Calculated properties

Q: What does r2SCAN+rVV10 give for a free-standing (100) film of 6 cation layers cut from antipolar orthorhombic (Pbca) Hf0.5Zr0.5O2 (indexed on a 10.0 × 5.2 × 5.1 Å cell, Hf and Zr in alternate planes, with 2 × (O added as a peroxide) on each face per 27 Å² cell) (remark: not checked against measurements; rough)?
A: The triplet energy relative to the singlet is 3.2 eV.